crystal, space group, system, functional, "shortest Ga-Sb distance (among the unstrained crystal's neighbours, at the highest stress) [Å]", "longest Ga-Sb distance (among the unstrained crystal's neighbours, at the highest stress) [Å]"
GaSb, F-43m, "in shear on (001) along [110], other stresses relaxed", r2SCAN, 2.58, 2.88